Simulation summary

With r²SCAN+rVV10, we obtain for PdRh2Se4 (#227) a magnetic moment of 0.00 Bohr magnetons per atom. With DFT-r2SCAN, we obtain for LaMnO6SrTa (#7) a magnetic moment of 0.00 Bohr magnetons per atom. With DFT-r2SCAN, we obtain for LiRu8Si16 (#12) (no spin) a mass per unit volume of 6.13 g/cm³, a cohesion energy of 5.53 eV/atom and an electronic density of states at the Fermi level N(EF) of 0.362 per eV per atom. Calculations on interstitial H in monoclinic Dy2O3 (C2/m) with DFT-r2SCAN yield a H binding energy (one added atom) of -2.29 eV.